* substitutional defect Hf_Te in an unsupported 2H-MoTe2 sheet one monolayer thick: r2SCAN+rVV10 (remark: the same atoms are lower as another defect; such values missed their lab check) (0/-) thermodynamic transition level above the valence band edge 1.27 eV, (0/-) thermodynamic transition level below the conduction band edge -0.10 eV, ε(0/-1) vs. vacuum -3.80 eV
* TS of the silylation SiCl4(g) + SiH4(g) → SiH3SiCl3(g) + HCl(g), reaction path with 2S+1 = 1: ωB97X-D3(BJ) magnitude of ν_imag 982 cm⁻¹, length of the additional Si-H bond between the two reactants 1.68 Å, MBO(Si–H) for the additional bond between reactants 1 and 2 0.31, length of the additional Cl-Si bond between the two reactants 3.40 Å, MBO(Cl–Si) for the additional bond between reactants 1 and 2 0.12, Hirshfeld charge of the first reactant fragment -0.18 e
* aqueous conversion of [SiO(C3H4O3)(OH)2]²⁻ (tetrahedral, singlet, ligand bound by 1 alcohol O) to [Si(C3H4O3)(OH)4]²⁻ (trigonal bipyramidal, singlet, ligand bound by 1 alcohol O), balanced by liquid water; ligand, in any protonation state: L-lactate: LC-ωPBE-D3(BJ)/SMD//B3LYP-D4 with no outer waters (remark: not checked against measurements) ΔG°(25 °C) 16.1 kJ mol⁻¹
* SiBr2CH3 on a C54 TiSi2(131) surface terminated by both Si and Ti atoms (indexed with a < b < c): RPBE//rev-vdW-DF2 (remark: the same calculation in rev-vdW-DF2 missed its lab check; some starts fell apart, so it may be short-lived) ΔE_form (ref. CH4(g), SiH4(g), HBr(g), H2(g)) -2.25 eV
* an isolated pair of neutral Zn and Sb atoms, lowest electronic state found, spin-unrestricted: scalar-relativistic Hartree-Fock (remark: unlike r2SCAN's) number of excess majority-spin electrons at a distance of 0.3 Å 3, number of excess majority-spin electrons at a distance of 0.35 Å 3, number of excess majority-spin electrons at a distance of 2 Å 3, number of excess majority-spin electrons at a distance of 2.2 Å 3
* otherwise hydrogen-terminated GaN(0001) surface with one substitutional scandium atom on the nearest same-sublattice top-layer site not bonded to the reaction site, reaction CH3* + H* → CH4(g) (recombinative desorption) at two neighbouring top atoms (Ga-CH3 and Ga-H), 0.75 ML H coverage, 1.05 nm² surface cell: RPBE//r2SCAN+rVV10 (remark: not checked against measurements; the surface rearranged as it relaxed) ΔE to the non-interacting products (reaction energy) 2.42 eV, ΔE(ads. products), pre-desorption reaction energy 2.65 eV, desorption energy of the gaseous product -0.23 eV
* dipolar dissociation (DD) channel e⁻ + NbOCl3 → O⁻ + [NbCl3]⁺ + e⁻ (gas phase): r2SCAN-D4//ωB97X-D3(BJ) (remark: not checked against measurements) minimum energy thermochemically required for the reaction at 0 K 14.04 eV
* unsupported 8-cation-layer (101) slab cleaved from ferroelectric o-ZrO2 (Pca21), polar axis c, with 1 × (3 O replaced by 2 N) on each face per 37 Å² cell, faces named by its polarization as cut: r2SCAN+rVV10 (remark: not checked against measurements; the film left that phase as it relaxed, and what it became depends on the search) cation layer 1–2 spacing (numbering from the +P face) 1.362 Å, cation layer 2–3 spacing (numbering from the +P face) 2.100 Å, cation layer 3–4 spacing (numbering from the +P face) 1.622 Å, cation layer 4–5 spacing (numbering from the +P face) 2.040 Å, cation layer 5–6 spacing (numbering from the +P face) 1.637 Å, cation layer 6–7 spacing (numbering from the +P face) 2.088 Å